Simulation summary

ordered Hg₀.₂₅Zn₀.₇₅Se (Pmn2₁) was studied in PBEsol, where its incompressibility equals 61 GPa. AlCu₄Pt₃ (R3m) was studied in EAM (force field), where its incompressibility equals 156 GPa. CuPtMn₂ (F222) was studied in r²SCAN (remark: not the ground state), where its incompressibility equals 141 GPa. Within rVV10, Ga₂In₂Se₃Te (Pm) is found to have an incompressibility of 28 GPa. Within r²SCAN, NiMn₅ (P6̄2m) is found to have an incompressibility of 302 GPa. Ni₄PtLa (Cmmm) was studied in MACE-MPA-0 (machine-learned potential), where its incompressibility equals 140 GPa. Within MACE-MPA-0 (machine-learned potential), PtRuBaO₆ (P312) is found to have an incompressibility of 85 GPa. Mg4La2PdPt (Amm2) was studied in HSE06, where its incompressibility equals 59 GPa.